At the r²SCAN (our DFT code, on VASP's structure, k points: 4) level, Sn substituting for Ge in plane 2 at the interface of amorphous Ti0.33(Si,Ge)0.67 on Si0.5Ge0.5 (site 4, with 1 Ti, 3 Ge and 1 Si neighbors, sample 4) shows a segregation energy from the bulk of 0.01 eV and a shift of the electron barrier of -0.01 eV.
According to r²SCAN, the second variant of the Σ17(410) grain boundary in copper with oxygen occupying interstice 1 has an excess volume of 0.516 Å and a specific resistance of 0.638 fΩ m².
According to HSE06 with spin–orbit coupling, substitutional As on Si site 2 of plane 2, with 4 Si nearest neighbors, in sample 1 of an amorphous Mo0.33Si0.67 contact to Si has a segregation energy from the bulk of -0.83 eV and a shift of the electron barrier of -0.164 eV.
At the ωB97M-V (PySCF, def2-TZVPD, basis: jun-cc-pV(T+d)Z) level, the insertion of GaH into the H3Si–OH bond shows a reaction energy of -46.83 kJ/mol.
According to r²SCAN (VASP, relaxed), P for Si in plane 2 (site 1, with 4 Si as neighbours) at a contact of amorphous Co0.50Si0.50 on Si, sample 2 has a segregation energy from the bulk of -0.84 eV, a shift of the electron barrier of -0.320 eV and a volume added by the dopant of -1.45 Å³.
At the LDA (VASP, on a learned potential's structure, mesh ang: 32) level, a Σ5(210) rhodium grain boundary with boron occupying interstitial position 1 shows a segregation energy per defect of -1.39 eV and a boundary energy of 0.3 J/m².
At the r²SCAN level, Ga for Si in plane 4 (site 1, with 4 Si as neighbours) at a contact of amorphous Ti0.50Si0.50 on Si, sample 14 shows a volume added by the dopant of -0.533 Å³, an energy left once the dopant is taken out of -2e-05 eV and a volume change left once the dopant is taken out, in size of 0.044 Å³.
At the r²SCAN level, the Ru (10-14) grain boundary (structure 2) with C at interstitial site 2 shows a segregation energy per defect of -1.78 eV, a boundary energy of 0.883 J/m², an excess volume of 0.339 Å and a specific resistance of 0.46 fΩ m².
According to RPA (VASP, free layers: 3, layers: 6), O* on strained Hf(0001) (ε = -2%) has a O adsorption energy from 1/2 to 1 ML of -5.10 eV.
According to the mean of r²SCAN and BEEF-vdW, O adsorbed on monolayer Fe on Co(0001) under +2% strain has a O adsorption energy at 1/4 ML of -3.68 eV and a change in work function at 1/4 ML of 0.67 eV.
According to BEEF-vdW (VASP, free layers: 2, k points: 12, layers: 5), O2 on an O-precovered Rh monolayer on Ru(0001) (3/4 ML O) has a O2 dissociation barrier of 1.47 eV, a O2 dissociative adsorption energy of -0.43 eV and a work function before O2 arrives of 6.65 eV.
At the HSE06 level, a single C hop via Si⁰-Si²⁺-O (Si(001)/SiO2 interface, model A, entry #20, r(Si-Si) = 2.36 Å, θ(Si-O-Si) = 139°) shows a migration barrier of 1.51 eV.
According to HSE06 (CP2K, on relaxed structures), Na migration in the +1 charge state along O-Si⁴⁺-O at the Si(001)/SiO2 interface under -1.5% strain (model B, around site 15, Si-O-Si angles 143° and 135°) has a migration barrier of 0.0200 eV.
At the r²SCAN+rVV10 (VASP, on a learned potential's structure, coarse mesh) level, the F-doped Rh Σ13(134) GB (interstitial site 2) shows a segregation energy per defect of -2.47 eV.
According to HSE06, He migration along the Si⁰-Si¹⁺-O pathway at the Si(110)/SiO2 interface (model B, entry 28: Si-Si bond length 2.34 Å, Si-O-Si bond angle 133°) has a formation energy relative to the atom in crystalline Si of -1.23 eV, an energy change in the hop of 0.430 eV and a migration barrier of 0.48 eV.
According to r²SCAN (our DFT code, on a learned potential's structure, mesh ang: 45), a Σ27(115) CSL boundary in elemental Cu has a boundary energy of 0.8 J/m².
At the HSE06 (our DFT code, unrelaxed) level, the phosphorus dopant replacing silicon at site 4 of atomic plane 3 (coordinated by 4 Si) at the interface between silicon and amorphous Ti0.50Si0.50, wide sample 5 shows a segregation energy from the bulk of -0.5 eV and a shift of the electron barrier of -0.432 eV.
According to r²SCAN (VASP, unrelaxed), In for Si in plane 1 (site 1, with 3 Ti and 3 Si as neighbours) at a contact of amorphous Ti0.50Si0.50 on Si, sample 11 has a segregation energy from the bulk of -1.47 eV and a shift of the electron barrier of 0.022 eV.
According to r²SCAN (our DFT code, on VASP's structure), the B_Si defect coordinated to 1 Ti and 4 Si at site 1 in plane 1 of Si/a-Ti0.50Si0.50 junction sample 23 has a segregation energy from the bulk of -0.63 eV and a shift of the electron barrier of 0.130 eV.
At the r²SCAN (our DFT code, on VASP's structure, k points: 4, spin orbit: False) level, the As dopant occupying Si site 2 in layer 3 of an amorphous Ti0.50(Si,Ge)0.50 contact to Si0.5Ge0.5 (2 Ge and 2 Si nearest neighbors, sample 12) shows a segregation energy from the bulk of -0.67 eV and a shift of the electron barrier of -0.850 eV.
At the kinetic Monte Carlo on the mean of r²SCAN and BEEF-vdW level, oxygen on the (111) face of palladium after a 100-langmuir dose of O2 at 300 K shows an oxygen coverage of 0.19 ML.
According to HSE06, P migration along the Si⁰-Si²⁺-O path at the Si(110)/SiO2 interface (model E, entry 30, Si-Si bond length 2.35 Å, Si-O-Si bond angle 138°) has a formation energy relative to the atom in crystalline Si of 4.82 eV, an energy change in the hop of -2.39 eV and a migration barrier of 0 eV.
According to the mean of r²SCAN and BEEF-vdW, oxygen chemisorbed on a one-atom-thick cobalt overlayer on copper on the (111) face of rhodium at -2.5 percent strain has a O adsorption energy at 1/4 ML of -3.16 eV and an energy of swapping the top two layers under oxygen of 0.34 eV/atom.
At the HSE06 (VASP, unrelaxed) level, the P dopant occupying Si site 2 in layer 3 of an amorphous Ti0.50(Si,Ge)0.50 contact to Si0.5Ge0.5 (2 Ge and 2 Si nearest neighbors, sample 12) shows a segregation energy from the bulk of -0.63 eV and a shift of the electron barrier of -1.05 eV.
According to r²SCAN (our DFT code, on VASP's structure, spin orbit: False), substitutional Sb on Si site 4 of plane 3, with 4 Si nearest neighbors, in sample 2 of an amorphous Mo0.33Si0.67 contact to Si has a segregation energy from the bulk of -0.77 eV and a shift of the electron barrier of -0.486 eV.
At the MP2 (Psi4) level, C2F4 release from F3Si-CF2CF3 shows a barrier of 2.035 eV.
At the r²SCAN (our DFT code, four layers) level, O/Co/Cu/Co(0001) at +2% strain shows a O adsorption energy at 1/4 ML of -3.17 eV.
According to BEEF-vdW (Quantum ESPRESSO), oxygen on a monolayer of Ir on Pd(111) at -3% strain has a O adsorption energy at 1/4 ML of -1.82 eV and a O adsorption energy from 1/4 to 1/2 ML of -1.39 eV.
According to r²SCAN (our DFT code, cutoff ev: 520, free layers: 3, k points: 16, layers: 7, vacuum ang: 18), O/Pd(1 ML)/Rh/Ir(111) has a O adsorption energy at 1/4 ML of -1.17 eV and a change in work function at 1/4 ML of 0.74 eV.
At the HSE06 (VASP, free layers: 2, layers: 4) level, O adsorbed on monolayer Co on Ni(111) under -2% strain shows a O adsorption energy from 1/2 to 1 ML of 0.28 eV.
At the r²SCAN (VASP, relaxed) level, the Sb dopant occupying Si site 2 in layer 1 of an amorphous Ti0.50(Si,Ge)0.50 contact to Si0.5Ge0.5 (2 Ge and 2 Si nearest neighbors, sample 11) shows a segregation energy from the bulk of -1.04 eV, a shift of the electron barrier of -0.490 eV and a volume added by the dopant of 10.2 Å³.
At the r²SCAN (VASP, on a learned potential's structure, cutoff ev: 450, mesh ang: 32) level, a Σ5(210) copper grain boundary with carbon occupying interstitial position 1 shows a segregation energy per defect of -0.79 eV and a boundary energy of 0.12 J/m².